Simulation summary

Within HSE06, a neutral Si vacancy in CrSi (P4/nmm) (32-atom cell, Cr-rich) (remark: doubtful: it includes the strain energy of another functional's geometry) is found to have a formation energy of 3.16 eV.
Within HSEsol, V$_{\mathrm{Zn}}^{0}$ in Y$_{4}$Au$_{3}$Zn (P4/mmm) (periodic cell with 32 atoms) is found to have a density of states within about 0.4 eV of the Fermi level of 0.508 states/eV per atom.
CaAsSe3 (P1) was studied in HSE06, where its computed widest gap near the Fermi level equals 1.884 eV and its computed gap between filled and empty levels equals 1.884 eV.
Within LDA, P$_{\mathrm{Si}}$ (site 10 of 10) in SnSi$_{10}$C (Pm) (1-in-40 replacement) (remark: doubtful: it includes the strain energy of another functional's geometry) is found to have a substitution energy of -0.31 eV.
Within r²SCAN, Fe$_{5}$Co$_{2}$Rh (I4/mmm) is found to have a net magnetic moment of 2.37 μB per atom.
Experiment gives undoped TlSbSe2 (monoclinic, P21) a band gap of 0.82 eV (single crystal). Within B3PW91, V$_{\mathrm{Se}}^{0}$ (site 3 of 4) in TlSbSe$_{2}$ (P1) (periodic cell with 32 atoms) is found to have a computed widest gap near the Fermi level of 1.165 eV and a computed gap between filled and empty levels of 1.165 eV.
Within PBEsol+D3(BJ), ordered AlP$_{0.5}$As$_{0.5}$ (I$\bar{4}$2d) is found to have a volume of 21.2 Å³ per atom.
Within r²SCAN+SOC, the ScPt$_{2}$Si$_{2}$(100) surface (P4/nmm) (d$_{slab}$ = 7.7 Å) is found to have a density of states within about 0.2 eV of the Fermi level of 0.591 states/eV per atom.
Zr4Ga2Se3S5 (Cm) was studied in BLYP, where its density of states within about 0.4 eV of the Fermi level equals 0.339 states/eV per atom.
Within PBEsol, the Y$_{6}$RuSb$_{2}$(10$\bar{1}$0) surface (P$\bar{6}$2m) (d$_{slab}$ = 14.1 Å) is found to have a work function of 3.09 eV.
Ga$_{\mathrm{Cu}}$ in stannite Cu$_{2}$HgSiTe$_{4}$ (I$\bar{4}$2m) (1-in-8 replacement) was studied in r²SCAN, where its computed gap between filled and empty levels equals 0.000 eV.
Br$_{\mathrm{Te}}$ (site 1 of 3) in MgHg$_{2}$Te$_{3}$ (Cc) (1-in-18 replacement) was studied in PBEsol, where its computed widest gap near the Fermi level equals 0.287 eV and its computed gap between filled and empty levels equals 0.000 eV.
Hf$_{2}$TlC (P6$_{3}$/mmc) was studied in LDA, where its density of states within about 0.4 eV of the Fermi level equals 0.286 states/eV per atom.
The (10-10) surface of V2ZnN (P63/mmc) (9.9 Å film) was studied in HISS, where its computed band gap equals 0.00 eV.
Within HSE06, Sr$_{\mathrm{Mn}}^{0}$ in Sr$_{2}$MnTe$_{2}$F$_{2}$ (P$\bar{4}$m2) (periodic cell with 28 atoms) is found to have a computed widest gap near the Fermi level of 2.614 eV, a computed gap between filled and empty levels of 2.614 eV, a net spin moment of the cell of 5 μB and a largest spin moment on one atom of 4.551 μB.
Within SG4, InTe-II is found to have a density of states within about 0.4 eV of the Fermi level of 0.430 states/eV per atom.
Mn substituting for Ti in TiZnIn2 (P4/mmm) (25% Mn) was studied in r²SCAN+rVV10, where its density of states within about 0.4 eV of the Fermi level equals 0.399 states/eV per atom, its spin polarisation near the Fermi level equals 14.59 %, its net spin moment of the cell equals 4.638 μB and its largest spin moment on one atom equals 4.021 μB.
Within PBEsol, the (10-10) surface of Sc4IrCu2Zn (R-3m) (4.0 Å film) is found to have a computed band gap of 0.00 eV.
Within r²SCAN, Ar$_{\mathrm{i}}^{0}$ in Mg$_{15}$Sb (P$\bar{6}$m2) (periodic cell with 48 atoms) is found to have a density of states within about 0.4 eV of the Fermi level of 0.371 states/eV per atom.
Within PBEsol+D3, Na3Cu3P2Se2S6 (P1) (remark: doubtful: it includes the strain energy of another functional's geometry) is found to have a formation energy of -0.60 eV per atom.
Bi$_{\mathrm{Au}}^{0}$ in SrAuBi (F$\bar{4}$3m) (vs. pure elements, 24 atoms/cell) was studied in PBEsol, where its formation energy equals 2.02 eV.
As measured, In0.5Al0.5N (alloy, wurtzite, P63mc) has an optical gap of 2.56 eV (film, sputtered on sapphire, degenerate n-type 10^20-10^21 cm-3, Burstein-Moss shifted). Within evGW0@r²SCAN, ordered In$_{0.5}$Al$_{0.5}$N (Pmm2) is found to have a computed widest gap near the Fermi level of 1.361 eV and a computed gap between filled and empty levels of 1.361 eV.
Within r²SCAN, Ti$_{3}$Ta$_{2}$Ru$_{4}$Co (P4mm) is found to have a density of states within about 0.4 eV of the Fermi level of 0.857 states/eV per atom.
the La$_{2}$InGe(010) surface (Amm2) (d$_{slab}$ = 13.9 Å) was studied in HSE06, where its work function equals 3.14 eV.